Simulation summary

orthorhombic titanium tin oxide (TiSnO₄) in Cmmm, #65 was studied in PBE, where its cell volume per atom equals 11.7 Å³ per atom.